Formula & Symmetry & Case & Method & Remark & Surface energy σ [J/m^2] \\
\hline
(010)-oriented orthorhombic K₂CuAs surface & Cmcm & thickness t = 7.6 Å & PBE+D3 & doubtful: it includes the strain energy of another functional's geometry & 0.7 \\